Task: estimate the r²SCAN+rVV10 result for monoclinic C8H2Cl5N (P21/m).
Answer: 3p-projected electron count per Cl site in the occupied bands 5.0 and centre of gravity of the occupied Cl 3p states with respect to the top of the valence band -2.99 eV

Q: What does r²SCAN+rVV10 give for triclinic C18H15FN2O2 (P-1)?
A: The 2p-projected electron count per N site in the occupied bands is 3.1, the centre of gravity of the occupied N 2p states with respect to the top of the valence band is -4.67 eV, the 2p-projected electron count per F site in the occupied bands is 5.2 and the centre of gravity of the occupied F 2p states with respect to the top of the valence band is -6.30 eV.

Q: What does r²SCAN+U give for tetragonal BiCrIrO6 (P42nm)?
A: The 5d-projected electron count per Ir site in the occupied bands is 6.5, the occupied Ir 5d band centre relative to EF is -4.06 eV, the 2p-projected electron count per O site in the occupied bands is 4.9 and the occupied O 2p band centre relative to EF is -4.47 eV.

Q: What does r2SCAN give for orthorhombic YRhIr (Imma)?
A: The 4d-projected electron count per Y site in the occupied bands is 2.1, the occupied Y 4d band centre relative to EF is -2.79 eV, the 4d-projected electron count per Rh site in the occupied bands is 8.3, the occupied Rh 4d band centre relative to EF is -2.70 eV, the 5d-projected electron count per Ir site in the occupied bands is 8.0 and the occupied Ir 5d band centre relative to EF is -2.94 eV.

Task: estimate the r²SCAN+rVV10 result for orthorhombic Rb3CuCl4 (Pmn21).
Answer: 4p-projected electron count per Rb site in the occupied bands 6.0, centre of gravity of the occupied Rb 4p states with respect to the top of the valence band -10.65 eV, 3d-projected electron count per Cu site in the occupied bands 9.8, centre of gravity of the occupied Cu 3d states with respect to the top of the valence band -0.68 eV, 3p-projected electron count per Cl site in the occupied bands 5.8 and centre of gravity of the occupied Cl 3p states with respect to the top of the valence band -3.04 eV

Task: estimate the r2SCAN result for CrRh9Ir2 (P4/mmm).
Answer: 3d-projected electron count per Cr site in the occupied bands 4.9, occupied Cr 3d band centre relative to EF -2.23 eV, 4d-projected electron count per Rh site in the occupied bands 8.1, occupied Rh 4d band centre relative to EF -3.20 eV, 5d-projected electron count per Ir site in the occupied bands 7.8 and occupied Ir 5d band centre relative to EF -3.52 eV

Task: estimate the r2SCAN result for cubic SrCaZnSn (F-43m).
Answer: 3d-projected electron count per Zn site in the occupied bands 10, occupied Zn 3d band centre relative to EF -7.59 eV, 5s-projected electron count per Sn site in the occupied bands 1.7, occupied Sn 5s band centre relative to EF -7.21 eV, 5p-projected electron count per Sn site in the occupied bands 4.2 and occupied Sn 5p band centre relative to EF -1.68 eV

Q: What does r2SCAN give for YFe4P2 (P42/mnm)?
A: The 4d-projected electron count per Y site in the occupied bands is 2.4, the occupied Y 4d band centre relative to EF is -3.12 eV, the 3d-projected electron count per Fe site in the occupied bands is 6.7, the occupied Fe 3d band centre relative to EF is -2.86 eV, the 3p-projected electron count per P site in the occupied bands is 4.0 and the occupied P 3p band centre relative to EF is -4.73 eV.